First-principles data

Task: estimate the HSE06-D3//r2SCAN+rVV10 result for BCl3 on clean β-Si3N4(10-10) (coverage 0.76 per nm², reacted: split into BCl2 (on N) and Cl (on Si), 1 B-Cl bond opened) (remark: not checked against measurements; other products may be lower).
Answer: reaction energy for chemisorption from the gas, with reaction at the surface (negative = exothermic) -4.67 eV

Task: estimate the RPBE-D3//r2SCAN+rVV10 result for GeH4 adsorbed on bare wurtzite ZnO(10-10) (coverage 0.75 per nm², reacted: split into GeH3 (on O) and H (on Zn), 1 Ge-H bond opened) (remark: not checked against measurements; other products may be lower).
Answer: reaction energy for chemisorption from the gas, with reaction at the surface (negative = exothermic) -0.96 eV